Computed values

We ran HSE06 ΔSCF on r²SCAN geometries on an O atom (neighbours Ga at 1.85 Å (which has 3 O), In at 2.07 Å (6 O), In at 2.08 Å (5 O); 2.69 Å from the defect) at an O vacancy holding one H (charge +1; as H on metal; the missing O was bonded to 2 Ga and 1 Zn; nearest metals Ga at 1.8 Å, Zn at 2.0 Å, Ga at 2.8 Å, In at 2.9 Å and In at 3.4 Å) in amorphous InGaZnO4 (remark: not checked against measurements; a learned potential made the glass; includes a lasting rearrangement of the glass; without the cell's charged background, about 0.2 eV higher per unit of positive charge) and found that its core-level O 1s binding-energy shift (relative to its element's mean in the defect-free film) is 0.20 eV. When an O atom (bonded to O, and to Ru of the surface; one of 2 alike) of intact adsorbed O3 on (0001) surface of ruthenium with every fcc hollow occupied by one hydrogen atom (coverage 0.99 per nm²) is calculated with r²SCAN ΔSCF on r²SCAN+rVV10 geometries (remark: not checked against measurements; at best metastable, as a reacted form is lower; a bond of the surface opens), the core-level O 1s binding-energy shift (relative to O bonded to O in gaseous O3, after adding the adsorbate-free surface's work function) is -6.37 eV, the initial-state part of the O 1s shift (relative to O bonded to O in gaseous O3, after adding the adsorbate-free surface's work function) is -1.74 eV and the final-state (screening) part of the O 1s shift (relative to O bonded to O in gaseous O3, after adding the adsorbate-free surface's work function) is -4.63 eV. When an O atom (in ClMoO2; bonded to Mo; one of 2 alike) of the adsorbed product of the step O-H* + MoO2Cl2 → O-MoO2Cl* + HCl on Si(100)-(2×1), with one OH and one H on each dimer, and every OH on the same side of the row (coverage 0.85 per nm²) is calculated with PBEsol ΔSCF on r²SCAN+rVV10 geometries (remark: not checked against measurements; the product may have lower forms; less sure, as electrons probably drifted into a level that the hole pulls down), the core-level O 1s binding-energy shift (relative to O bonded to Mo in gaseous MoO2Cl2) is -3.08 eV. We ran PBEsol ΔSCF on r²SCAN geometries on Au on Si's site in α-quartz SiO2 (P3221) (charge -1, atom: O with 1 Si at 1.60 Å and 1 Au at 1.95 Å, 1.9 Å from the defect) (remark: such values missed their lab check) and found that its core-level O 1s binding-energy shift (relative to the perfect crystal) is -2.34 eV.